Computed values

Ag_6 adsorbed on TMS-functionalized α-cristobalite SiO2(101) (2.4 O-TMS and 2.4 OH groups per nm²), most stable isomer lying flat on the surface | r2SCAN+rVV10 (remark: a lower flat form between the capping groups may have been missed; the flat form isn't level) | shortest Ag-Ag distance within the cluster 2.65 Å | shortest distance to a surface H atom 2.46 Å | net Bader charge on the cluster 0.07 e | net Hirshfeld spin moment on the cluster 0.0 μB | adhesion energy against the free cluster frozen in this shape (positive if bound) 0.84 eV
hydroxylated (001) face of monoclinic-phase HfO2 bearing 7.6 bridging OH groups per square nanometer, F atom (in F5Mo; bonded to Mo, and to Hf of the surface) of reacted MoF6 (split into F5MoO (with O from the slab, on Hf) and F (on Hf)), adsorbed at an areal density of 0.95/nm² | r2SCAN+rVV10 (remark: other products may be lower) | bond length F-Mo 2.15 Å | bond length F-Hf (to the surface) 2.09 Å | height above the adsorbate-free surface's top heavy atom 0.8 Å